{"compound": "Si", "system": "In_Si–S_Si, charge 0, spin 1/2, about C3v symmetry, nucleus: S with 3 Si at 2.38 to 2.39 Å and 1 In at 2.69 Å, part of the defect, 2.38 Å from the atom with the most spin", "method": "r2SCAN on HSE06 geometries", "remark": "probably depends on the cell's size; the isotropic part lacks core polarization", "isotropic ³³S hyperfine constant [MHz]": 231, "³³S axial hyperfine coupling constant b (where A∥ = a + 2b) [MHz]": 2.94}
{"compound": "the aqueous conversion of [Co(C6H5N3)2(H2O)4]²⁺ (octahedral, quartet, ligand bound by 2 ring N, protonated at ring N ×2) to [Co(C6H5N3)2(H2O)3]²⁺ (trigonal bipyramidal, quartet, ligand bound by 2 ring N, protonated at ring N ×2)", "system": "balanced by liquid water; ligand, in any protonation state: benzotriazole", "method": "r2SCAN-D4/SMD//B3LYP-D4 with no outer waters", "remark": "not checked against measurements", "ΔG° at 25 °C [kJ mol⁻¹]": 22.2}
{"compound": "RhSi", "space_group": "#62", "system": "interstitial sulfur diffusion, S kicks out Si and occupies its site en route, parallel to [010], the direction of fastest transport, in 1 bar S2, dilute-solution approximation, ignoring compound precipitation", "method": "RPBE + harmonic transition-state theory on rescaled r2SCAN geometries and vibrations", "remark": "not checked against measurements", "log₁₀ of the permeability Φ (atoms m⁻¹ s⁻¹) at 100 °C": -41.2, "log₁₀ of the permeability Φ (atoms m⁻¹ s⁻¹) at 400 °C": -15.1, "log₁₀ of the permeability Φ (atoms m⁻¹ s⁻¹) at 800 °C": -2.9}
{"compound": "amorphous In-Ga oxide (In:Ga = 1:2)", "system": "14 non-hydroxyl O atoms (those within 4 Å of the defect) at interstitial H (charge -1; as a hydroxyl; nearest metals In at 2.5 Å, In at 2.5 Å, In at 2.5 Å, Ga at 2.9 Å and Ga at 3.1 Å)", "method": "DFT (r2SCAN)", "remark": "not checked against measurements; a learned potential made the glass; metals trap two of the electrons, and in HSE06 such forms are almost never as stable as charge +1; includes a lasting rearrangement of the glass; without the cell's charged background, about 0.2 eV higher per unit of positive charge", "mean O 1s ΔBE (initial state, same atoms, defective minus defect-free) [eV]": 0.13}